Relaxed structures from a DFT study of a Si dangling bond (backed by three Si) near the interface of SiO2 on Si(001)

They can include metastable forms and reference structures, such as a clean host or a free molecule. Learned potentials proposed many of the starting structures, and made any amorphous part.

A reaction's end (H7O86Si166, charge -1), relaxed in HSE06:
259
Lattice="12.1738 0 0 0 12.1738 0 -0.3008 0.1299 29.8115" pbc="T T T"
O 5.918 6.065 0.149
O 1.016 8.574 0.087
Si 9.405 11.217 0.161
O 3.838 1.386 0.26
Si 11.884 7.457 0.296
Si 2.532 9.038 0.455
O 10.502 10.115 0.527
Si 2.292 0.92 0.601
Si 5.315 1.913 0.746
Si 4.435 5.553 0.674
Si 7.404 6.608 0.7
Si 7.154 10.546 0.688
Si 11.915 3.926 0.844
O 9.853 0.339 0.999
Si 9.578 3.299 0.952
Si 2.374 11.01 1.769
Si 3.505 7.357 1.86
Si 11.01 9.258 1.852
Si 6.144 0.071 1.969
Si 1.125 2.426 1.992
Si 12.052 5.929 2.034
Si 7.221 8.573 1.988
Si 4.812 3.735 2.099
Si 8.407 4.98 2.065
Si 9.67 1.388 2.24
Si 0.506 10.386 3.167
Si 4.209 11.578 3.204
Si 1.741 6.66 3.284
Si 5.326 8.005 3.272
Si 9.112 9.09 3.312
Si 2.921 3.137 3.354
Si 6.639 4.29 3.432
Si 10.228 5.573 3.43
Si 7.827 0.681 3.473
Si 11.59 1.765 3.476
Si 3.561 1.23 4.605
Si 1.136 8.563 4.573
Si 10.874 3.678 4.698
Si 2.361 4.934 4.733
Si 5.993 6.181 4.67
Si 4.763 9.801 4.664
Si 8.46 10.934 4.673
Si -0.032 12.084 4.731
Si 7.21 2.485 4.806
Si 9.645 7.362 4.791
Si 1.78 0.609 6.034
Si 5.344 1.841 6.049
Si 11.528 7.974 6.035
Si 2.934 9.159 5.999
Si 6.612 10.367 6.027
Si 9.071 3.075 6.091
Si 0.519 4.307 6.051
Si 4.199 5.531 6.056
Si 7.801 6.743 6.083
Si 10.27 11.551 6.053
Si 9.672 1.224 7.4
Si 1.144 2.459 7.373
Si 4.78 3.683 7.398
Si 8.432 4.905 7.423
Si -0.072 6.136 7.397
Si 3.571 7.356 7.395
Si 7.204 8.562 7.431
Si 10.882 9.756 7.431
Si 2.361 10.971 7.397
Si 5.993 12.193 7.391
Si 7.828 0.639 8.74
Si 11.494 1.86 8.743
Si 2.955 3.082 8.745
Si 6.604 4.277 8.767
Si 10.273 5.524 8.754
Si 1.753 6.726 8.754
Si 5.388 7.942 8.783
Si 9.046 9.146 8.783
Si 0.531 10.398 8.766
Si 4.175 11.579 8.756
Si -0.077 0.059 10.118
Si 3.561 1.251 10.095
Si 7.234 2.461 10.115
Si 10.897 3.694 10.105
Si 2.372 4.901 10.115
Si 5.989 6.096 10.139
Si 9.637 7.305 10.139
Si 1.121 8.55 10.094
Si 4.782 9.771 10.123
Si 8.436 11 10.104
Si 5.391 1.851 11.445
Si 2.945 9.14 11.442
Si 1.743 0.666 11.48
Si 9.062 3.106 11.463
Si 0.566 4.278 11.47
Si 4.168 5.497 11.52
Si 7.816 6.679 11.51
Si 11.477 7.928 11.457
Si 6.609 10.402 11.461
Si 10.258 11.632 11.455
Si 5.995 0.056 12.823
Si 9.677 1.303 12.818
Si 4.804 3.642 12.847
Si -0.036 6.103 12.804
Si 3.529 7.349 12.849
Si 7.185 8.553 12.779
Si 10.83 9.771 12.761
Si 2.326 10.965 12.761
Si 1.183 2.487 12.889
Si 8.444 4.864 12.916
Si 8.985 9.205 14.105
Si 0.496 10.327 14.081
Si 4.136 11.558 14.116
Si 7.825 0.757 14.156
Si 11.492 1.906 14.206
Si 10.354 5.511 14.179
Si 1.733 6.698 14.241
Si 5.371 7.982 14.154
Si 3.047 3.016 14.281
Si 6.576 4.227 14.275
Si 9.713 7.407 15.415
Si 8.368 11.072 15.423
Si -0.103 12.155 15.408
Si 5.978 6.169 15.478
Si 1.049 8.547 15.547
Si 4.769 9.79 15.529
Si 3.586 1.101 15.613
Si 10.92 3.714 15.632
Si 2.498 4.896 15.594
Si 7.144 2.397 15.745
Si 7.942 6.601 16.641
Si 10.279 11.436 16.709
Si 1.774 0.102 16.792
Si 2.831 9.358 16.802
Si 6.434 10.933 16.752
Si 8.883 3.564 16.881
Si 0.681 4.32 16.923
Si 11.244 8.461 16.862
Si 5.529 1.044 16.985
Si 4.306 5.576 16.996
O 8.292 5.076 17.117
O 10.734 9.956 17.235
O 2.322 10.823 17.307
O 0.393 5.77 17.602
H 4.792 4.355 17.704
H 10.036 0.14 17.884
O 7.848 7.639 17.898
O 3.079 8.425 18.14
O 6.874 10.166 18.148
O 1.266 0.764 18.189
O 1.053 3.344 18.179
O 9.215 3.112 18.421
O 11.322 7.836 18.367
Si 4.151 7.302 18.63
Si 11.694 6.346 18.828
Si 7.027 8.691 18.797
O 5.542 8.076 18.945
Si 1.586 2.088 19.037
O 10.365 5.461 18.988
Si 4.601 1.326 19.196
O 3.197 2.181 19.234
Si 9.667 4.142 19.595
O 4.306 12.012 19.806
O 3.728 6.709 20.104
O 5.635 2.097 20.177
O 0.393 6.355 20.162
O 7.824 8.853 20.188
O 0.782 1.969 20.437
O 10.76 3.396 20.479
O 8.409 4.631 20.452
H 2.113 11.009 20.598
O 6.091 5.735 20.796
O 7.996 1.451 21.113
H 2.404 7.977 21.051
Si 3.446 11.389 21.058
O 10.59 0.873 21.168
Si 11.541 2.194 21.186
O 8.725 11.143 21.193
Si 4.708 6.35 21.365
Si 6.541 2.013 21.512
Si 7.27 4.915 21.534
Si 8.104 9.693 21.541
Si 0.536 6.979 21.639
Si 9.116 0.443 21.7
O 1.697 8.095 21.689
O 4.193 10.098 21.678
O 6.705 3.509 22.097
O 11.326 7.672 22.069
O 3.335 0.351 22.207
O 5.036 7.692 22.184
O 4.004 5.22 22.27
O 6.697 9.806 22.313
O 9.159 8.98 22.506
O 5.837 1.081 22.64
O 0.825 5.711 22.596
Si 5.21 9.247 22.586
O 11.802 2.667 22.708
O 7.773 5.797 22.791
Si 4.313 1.142 23.214
O 3.87 2.688 23.166
O 9.977 4.553 23.193
Si 10.369 8.224 23.231
O 9.048 0.566 23.311
Si 3.882 4.242 23.553
Si 11.037 3.527 23.848
Si 8.963 5.616 23.874
Si 1.106 5.366 24.14
O 9.738 7.008 24.096
O 11.221 9.159 24.239
O 4.938 9.396 24.178
O 2.481 4.556 24.273
O 11.321 0.241 24.49
Si 9.883 0.954 24.634
O 5.069 4.526 24.617
O 4.225 0.464 24.683
O -0.06 4.381 24.695
O 10.165 2.537 24.772
O 1.178 6.752 24.947
O 1.696 11.959 25.007
O 4.758 7.036 25.169
O 8.436 5.063 25.284
Si 5.409 8.491 25.446
O 7.036 8.524 25.547
Si 0.221 12.129 25.65
Si 4.961 5.583 25.843
Si 3.09 12.271 25.783
O 9.11 0.476 25.943
Si 11.152 9.347 25.859
O 9.57 9.351 26.164
O 11.894 10.725 26.314
Si 1.163 7.388 26.436
O 0.324 1.271 26.624
O 11.891 8.108 26.607
O 2.273 8.555 26.551
Si 8.022 9.264 26.613
O 2.912 1.384 26.749
O 6.313 5.742 26.687
O 3.355 11.012 26.743
O 3.763 5.094 26.785
Si 7.77 5.061 26.753
O 7.47 10.781 26.769
O 4.833 8.976 26.877
O 7.455 3.554 27.221
Si 8.305 12.093 27.214
Si 3.357 9.496 27.296
O 1.481 6.154 27.438
Si 1.568 1.894 27.507
O 1.755 3.513 27.648
O 7.317 1.044 27.795
Si 2.518 4.955 27.797
O 8.704 5.902 27.765
O 7.983 8.46 28.001
Si 7.313 2.521 28.45
O 9.319 11.668 28.389
Si 8.605 7.181 28.802
O 1.309 1.176 28.932
O 3.111 9.434 28.888
H -0.049 6.675 29.072
H -0.164 4.28 29.242
O 5.922 2.589 29.29
O 3.135 5.173 29.277
H 6.07 10.485 29.251
O 8.582 2.844 29.381
O 10.022 7.576 29.43

A reaction's end (H7O86Si166, charge -1), relaxed in HSE06:
259
Lattice="12.1738 0 0 0 12.1738 0 -0.3008 0.1299 29.8115" pbc="T T T"
O 0.969 8.343 0.05
O 5.994 6.085 0.149
Si 9.376 11.263 0.15
O 3.828 1.391 0.272
Si 2.461 8.963 0.44
Si 12.024 3.954 0.481
O 10.442 10.124 0.54
Si 2.264 0.966 0.603
Si 5.308 1.925 0.738
Si 4.503 5.563 0.662
Si 7.483 6.618 0.723
Si 11.739 7.664 0.685
Si 7.135 10.573 0.674
Si 9.692 3.337 0.912
O 9.855 0.346 1.018
Si 2.327 11 1.715
Si 3.519 7.343 1.849
Si 1.081 2.522 1.938
Si 12.118 5.787 1.942
Si 6.13 0.085 1.966
Si 7.218 8.594 1.971
Si 10.923 9.431 1.964
Si 4.831 3.746 2.098
Si 8.456 4.96 2.061
Si 9.682 1.437 2.23
Si 1.74 6.627 3.249
Si 0.529 10.417 3.199
Si 4.183 11.562 3.172
Si 2.907 3.14 3.316
Si 5.329 8.011 3.262
Si 11.613 1.786 3.446
Si 6.667 4.295 3.421
Si 10.287 5.576 3.389
Si 9.051 9.098 3.367
Si 7.834 0.703 3.454
Si 1.132 8.536 4.55
Si 3.548 1.231 4.568
Si 4.757 9.805 4.649
Si 10.889 3.682 4.679
Si 2.37 4.922 4.723
Si 6.001 6.18 4.656
Si 8.448 10.971 4.69
Si 12.124 12.117 4.737
Si 7.212 2.491 4.802
Si 9.659 7.339 4.78
Si 1.783 0.612 6.022
Si 5.335 1.838 6.024
Si 0.524 4.307 6.043
Si 4.203 5.533 6.042
Si 11.527 7.974 6.03
Si 2.93 9.153 5.981
Si 6.6 10.372 6.025
Si 9.081 3.082 6.075
Si 7.805 6.742 6.072
Si 10.268 11.558 6.063
Si 9.672 1.237 7.398
Si 1.145 2.459 7.367
Si 4.778 3.68 7.382
Si 8.434 4.904 7.414
Si -0.07 6.134 7.391
Si 3.57 7.354 7.384
Si 7.205 8.562 7.419
Si 10.882 9.756 7.428
Si 2.359 10.968 7.382
Si 5.987 12.2 7.383
Si 7.825 0.642 8.732
Si 11.497 1.861 8.741
Si 2.957 3.08 8.737
Si 10.274 5.523 8.747
Si 1.753 6.726 8.747
Si 4.172 11.575 8.747
Si 6.603 4.273 8.755
Si 5.388 7.941 8.772
Si 9.044 9.144 8.776
Si 0.532 10.398 8.76
Si -0.075 0.058 10.114
Si 3.56 1.248 10.088
Si 7.231 2.46 10.11
Si 10.897 3.694 10.103
Si 2.372 4.899 10.108
Si 5.987 6.092 10.129
Si 9.636 7.303 10.134
Si 1.122 8.549 10.088
Si 4.783 9.768 10.115
Si 8.436 11 10.096
Si 5.39 1.846 11.44
Si 2.945 9.138 11.436
Si 10.258 11.629 11.45
Si 1.744 0.664 11.477
Si 9.061 3.103 11.46
Si 0.567 4.276 11.466
Si 4.168 5.494 11.513
Si 7.814 6.674 11.503
Si 11.477 7.926 11.451
Si 6.61 10.399 11.454
Si 9.677 1.299 12.815
Si 4.802 3.637 12.842
Si -0.037 6.1 12.8
Si 3.529 7.346 12.842
Si 7.186 8.549 12.774
Si 10.83 9.768 12.757
Si 2.328 10.961 12.758
Si 5.995 12.224 12.819
Si 1.184 2.484 12.887
Si 8.441 4.86 12.913
Si 5.371 7.978 14.148
Si 8.986 9.2 14.102
Si 0.498 10.322 14.078
Si 4.138 11.553 14.116
Si 7.825 0.749 14.153
Si 11.493 1.901 14.204
Si 10.353 5.507 14.175
Si 1.734 6.694 14.236
Si 3.047 3.012 14.281
Si 6.572 4.221 14.271
Si 9.716 7.403 15.413
Si 8.369 11.065 15.422
Si -0.102 12.149 15.406
Si 5.972 6.164 15.475
Si 1.051 8.542 15.545
Si 4.771 9.783 15.528
Si 3.588 1.096 15.615
Si 10.919 3.71 15.63
Si 2.499 4.894 15.593
Si 7.14 2.389 15.741
Si 7.939 6.596 16.631
Si 10.281 11.427 16.708
Si 1.776 0.093 16.791
Si 2.834 9.348 16.802
Si 6.437 10.924 16.755
Si 8.878 3.558 16.873
Si 0.682 4.315 16.921
Si 11.249 8.453 16.865
Si 5.529 1.035 16.991
Si 4.305 5.571 17.001
O 8.287 5.07 17.105
O 10.737 9.947 17.236
O 2.326 10.814 17.304
O 0.398 5.758 17.615
H 4.793 4.346 17.701
H 10.039 0.132 17.882
O 7.845 7.629 17.89
O 3.082 8.416 18.141
O 1.269 0.75 18.191
O 1.059 3.329 18.167
O 6.875 10.155 18.151
O 9.2 3.112 18.416
O 11.336 7.83 18.372
Si 4.151 7.295 18.642
Si 11.694 6.337 18.836
Si 7.029 8.677 18.797
Si 1.587 2.077 19.033
O 10.355 5.462 18.979
O 5.543 8.066 18.951
Si 4.603 1.318 19.206
O 3.197 2.169 19.238
Si 9.654 4.145 19.586
O 4.311 12.005 19.821
O 3.725 6.716 20.123
O 5.631 2.096 20.187
O 0.381 6.331 20.18
O 7.834 8.826 20.185
O 0.776 1.968 20.43
O 8.401 4.638 20.45
O 10.751 3.395 20.462
H 2.122 11.004 20.624
O 6.079 5.735 20.804
O 10.584 0.865 21.14
O 7.999 1.458 21.113
H 2.401 7.944 21.057
O 8.714 11.14 21.129
Si 3.454 11.391 21.081
Si 11.529 2.189 21.166
Si 4.705 6.357 21.387
Si 6.544 2.015 21.519
Si 7.264 4.92 21.535
Si 8.114 9.692 21.522
Si 9.112 0.427 21.669
Si 0.525 6.965 21.654
O 1.697 8.069 21.699
O 4.201 10.109 21.718
O 6.709 3.511 22.103
O 11.317 7.673 22.064
O 3.343 0.364 22.218
O 5.039 7.701 22.203
O 4.006 5.233 22.304
O 6.714 9.806 22.301
O 9.182 9.021 22.504
O 0.795 5.713 22.636
Si 5.231 9.254 22.607
O 5.851 1.077 22.65
O 11.772 2.663 22.69
O 7.761 5.814 22.787
Si 4.328 1.143 23.229
O 3.898 2.691 23.181
O 9.958 4.574 23.203
Si 10.374 8.238 23.23
O 9.048 0.496 23.283
Si 3.876 4.241 23.578
Si 11 3.513 23.83
Si 8.944 5.639 23.88
O 9.721 7.033 24.095
Si 1.078 5.322 24.169
O 11.253 9.152 24.238
O 5.003 9.418 24.205
O 2.454 4.516 24.269
O 11.319 0.247 24.484
Si 9.862 0.923 24.605
O 4.237 0.459 24.696
O 10.098 2.515 24.715
O -0.086 4.326 24.698
O 5.039 4.532 24.666
O 1.142 6.669 25.035
O 1.7 11.988 24.986
O 4.805 7.058 25.159
O 8.395 5.109 25.29
Si 5.435 8.508 25.483
Si 0.23 12.153 25.639
O 7.056 8.512 25.651
Si 3.086 12.279 25.785
O 9.089 0.453 25.916
Si 4.939 5.616 25.869
Si 11.169 9.37 25.852
O 9.582 9.412 26.129
O -0.251 10.741 26.306
Si 1.125 7.372 26.489
O 2.256 8.528 26.517
O 0.329 1.296 26.607
O 11.868 8.127 26.632
O 2.912 1.393 26.75
O 6.278 5.735 26.744
Si 8.069 9.283 26.665
O 3.312 11.004 26.742
Si 7.756 5.089 26.774
O 3.671 5.23 26.764
O 7.471 10.78 26.829
O 4.805 8.981 26.898
H 10.549 3.492 26.972
O 7.47 3.579 27.24
Si 8.305 12.113 27.216
Si 3.311 9.483 27.281
Si 1.567 1.922 27.501
O 1.773 3.54 27.631
H 10.78 3.864 27.576
O 1.401 6.205 27.588
O 7.324 1.068 27.789
Si 2.482 5 27.834
O 8.714 5.936 27.764
O 8.158 8.508 28.073
O 9.338 11.71 28.387
Si 7.323 2.54 28.465
Si 8.739 7.182 28.832
O 1.31 1.195 28.918
O 3.003 9.393 28.864
H 6.043 10.488 29.246
O 5.914 2.593 29.28
O 3.199 5.178 29.274
O 8.577 2.841 29.41
O 10.261 7.461 29.361

A reaction's end (H7O86Si166, charge -1), relaxed in r2SCAN:
259
Lattice="12.1738 0 0 0 12.1738 0 -0.3008 0.1299 29.8115" pbc="T T T"
O 1.008 8.569 0.038
O 5.913 6.056 0.117
Si 9.403 11.2 0.14
O 3.829 1.396 0.22
Si 11.892 7.441 0.26
Si 2.524 9.033 0.433
O 10.497 10.085 0.496
Si 2.284 0.919 0.572
Si 5.306 1.918 0.722
Si 4.43 5.549 0.662
Si 7.402 6.599 0.675
Si 7.146 10.541 0.658
Si 11.914 3.921 0.808
Si 9.577 3.285 0.917
O 9.87 0.314 0.988
Si 2.367 11.009 1.744
Si 3.499 7.355 1.843
Si 11.005 9.252 1.841
Si 6.139 0.072 1.94
Si 1.12 2.425 1.967
Si 8.404 4.967 2.037
Si 12.047 5.923 2.011
Si 7.216 8.567 1.962
Si 4.809 3.732 2.088
Si 9.672 1.379 2.217
Si 0.499 10.388 3.15
Si 4.203 11.578 3.184
Si 2.915 3.134 3.339
Si 1.734 6.659 3.268
Si 5.323 8.004 3.255
Si 9.104 9.089 3.296
Si 7.824 0.68 3.449
Si 6.638 4.287 3.417
Si 10.223 5.567 3.41
Si 11.586 1.767 3.461
Si 3.557 1.228 4.594
Si 1.129 8.564 4.559
Si 4.76 9.802 4.649
Si 10.871 3.678 4.689
Si 2.356 4.933 4.72
Si 5.991 6.179 4.658
Si 8.454 10.936 4.659
Si -0.034 12.087 4.718
Si 7.209 2.481 4.792
Si 9.64 7.359 4.773
Si 1.777 0.609 6.027
Si 5.342 1.841 6.04
Si 0.516 4.307 6.045
Si 4.195 5.53 6.046
Si 11.522 7.973 6.024
Si 2.931 9.16 5.987
Si 6.608 10.368 6.018
Si 10.267 11.551 6.041
Si 9.067 3.072 6.084
Si 7.798 6.743 6.074
Si 9.67 1.222 7.396
Si 1.143 2.459 7.371
Si 4.778 3.683 7.394
Si 8.429 4.905 7.419
Si -0.074 6.137 7.394
Si 3.568 7.357 7.389
Si 7.202 8.563 7.425
Si 10.878 9.756 7.424
Si 2.359 10.97 7.393
Si 5.99 12.192 7.388
Si 7.826 0.639 8.74
Si 11.493 1.859 8.744
Si 2.954 3.083 8.747
Si 6.601 4.278 8.768
Si 10.27 5.524 8.754
Si 1.751 6.727 8.753
Si 5.386 7.942 8.78
Si 9.043 9.147 8.781
Si 0.529 10.396 8.765
Si 4.172 11.578 8.757
Si -0.077 0.057 10.122
Si 3.56 1.251 10.099
Si 7.232 2.461 10.119
Si 10.896 3.694 10.109
Si 2.372 4.904 10.12
Si 5.987 6.098 10.143
Si 9.636 7.306 10.143
Si 1.121 8.55 10.1
Si 4.781 9.77 10.127
Si 8.434 10.999 10.109
Si 1.743 0.665 11.488
Si 5.39 1.851 11.453
Si 9.061 3.107 11.471
Si 0.565 4.28 11.477
Si 4.168 5.5 11.529
Si 7.814 6.683 11.518
Si 11.477 7.928 11.466
Si 2.944 9.14 11.452
Si 6.608 10.4 11.471
Si 10.257 11.63 11.463
Si 5.993 0.055 12.836
Si 9.678 1.302 12.828
Si -0.036 6.104 12.819
Si 7.184 8.553 12.797
Si 10.829 9.77 12.775
Si 2.328 10.965 12.776
Si 1.183 2.488 12.898
Si 4.807 3.643 12.858
Si 8.446 4.867 12.926
Si 3.53 7.351 12.865
Si 8.986 9.203 14.127
Si 0.495 10.329 14.098
Si 4.137 11.556 14.139
Si 7.827 0.755 14.168
Si 11.493 1.908 14.219
Si 10.354 5.515 14.197
Si 5.371 7.983 14.178
Si 3.048 3.016 14.292
Si 6.579 4.231 14.288
Si 1.733 6.7 14.261
Si 9.714 7.407 15.445
Si 8.366 11.072 15.443
Si -0.103 12.159 15.426
Si 5.98 6.169 15.503
Si 3.587 1.107 15.634
Si 10.922 3.714 15.649
Si 2.502 4.893 15.611
Si 1.046 8.551 15.569
Si 4.77 9.788 15.563
Si 7.153 2.4 15.759
Si 7.944 6.597 16.672
Si 10.276 11.448 16.729
Si 1.771 0.112 16.813
Si 2.824 9.363 16.83
Si 6.439 10.935 16.785
Si 8.891 3.56 16.905
Si 0.681 4.327 16.939
Si 11.242 8.472 16.893
Si 5.538 1.056 17.002
Si 4.304 5.578 17.022
O 8.296 5.072 17.159
O 10.728 9.968 17.269
O 2.317 10.831 17.339
O 0.393 5.791 17.597
H 4.792 4.361 17.739
H 10.031 0.161 17.899
O 7.848 7.632 17.935
O 1.258 0.78 18.208
O 1.041 3.37 18.218
O 3.06 8.433 18.176
O 6.888 10.172 18.185
O 9.241 3.103 18.443
O 11.329 7.851 18.403
Si 4.14 7.309 18.652
Si 11.709 6.354 18.842
Si 7.024 8.69 18.828
O 10.378 5.468 19.006
O 5.53 8.09 18.968
Si 1.586 2.103 19.059
Si 4.611 1.352 19.2
O 3.199 2.196 19.247
Si 9.681 4.146 19.614
O 4.334 12.025 19.798
O 3.717 6.712 20.126
O 5.63 2.139 20.188
O 0.431 6.351 20.164
O 7.816 8.838 20.225
O 0.796 1.975 20.467
O 10.776 3.414 20.513
O 8.41 4.631 20.456
H 2.135 11.012 20.563
O 6.085 5.729 20.797
Si 3.461 11.392 21.038
O 8.003 1.471 21.093
H 2.421 7.978 21.087
O 10.595 0.878 21.172
Si 11.551 2.199 21.21
O 8.72 11.15 21.188
Si 4.708 6.352 21.38
Si 6.55 2.031 21.515
Si 7.273 4.925 21.54
Si 8.11 9.7 21.564
Si 9.113 0.454 21.69
Si 0.555 6.95 21.655
O 4.207 10.097 21.658
O 1.729 8.054 21.753
O 6.718 3.519 22.126
O 11.338 7.65 22.07
O 3.337 0.352 22.191
O 5.059 7.696 22.191
O 4.002 5.228 22.294
O 6.709 9.822 22.35
O 9.182 8.995 22.521
O 5.847 1.078 22.631
O 0.817 5.663 22.6
Si 5.215 9.256 22.59
O 11.811 2.657 22.739
O 7.784 5.827 22.783
Si 4.32 1.139 23.201
O 3.872 2.686 23.163
O 9.984 4.556 23.188
Si 10.392 8.222 23.235
O 9.028 0.581 23.303
Si 3.885 4.237 23.569
Si 11.034 3.527 23.866
Si 8.972 5.625 23.868
O 9.757 7.012 24.111
Si 1.104 5.351 24.153
O 11.255 9.159 24.236
O 4.914 9.404 24.179
O 2.485 4.547 24.302
O 11.309 0.234 24.468
Si 9.873 0.953 24.625
O 5.082 4.512 24.629
O 4.232 0.452 24.668
O -0.067 4.378 24.726
O 10.151 2.538 24.784
O 1.167 6.759 24.93
O 1.695 11.952 24.988
O 4.747 7.028 25.151
O 8.433 5.059 25.269
Si 5.404 8.484 25.431
O 7.035 8.509 25.511
Si 0.216 12.131 25.628
Si 4.968 5.584 25.845
Si 3.091 12.267 25.764
O 9.101 0.464 25.932
Si 11.157 9.352 25.855
O 9.568 9.354 26.138
O 11.893 10.734 26.315
Si 1.162 7.395 26.422
O 2.277 8.562 26.523
O 0.315 1.287 26.588
O 11.889 8.113 26.616
Si 8.018 9.253 26.584
O 2.909 1.388 26.724
Si 7.771 5.057 26.741
O 6.322 5.763 26.687
O 7.453 10.766 26.748
O 3.365 11.013 26.732
O 3.777 5.094 26.796
O 4.842 8.963 26.872
O 7.442 3.545 27.192
Si 8.289 12.079 27.197
Si 3.364 9.494 27.281
O 1.486 6.159 27.421
Si 1.561 1.897 27.481
O 1.748 3.515 27.628
O 7.294 1.028 27.779
Si 2.514 4.954 27.789
O 8.72 5.881 27.756
O 7.979 8.444 27.972
Si 7.301 2.511 28.423
O 9.313 11.656 28.367
Si 8.609 7.171 28.781
O 1.296 1.167 28.902
O 3.113 9.428 28.873
H -0.041 6.644 29.053
H -0.155 4.291 29.21
H 6.068 10.479 29.215
O 5.911 2.602 29.265
O 8.583 2.818 29.348
O 3.115 5.163 29.279
O 10.036 7.581 29.389
